We ran PBEsol on a neutral Pd interstitial in YbPdBi (space group F-43m) (24-atom cell, from the pure elements) and found that its formation energy is -0.3 eV.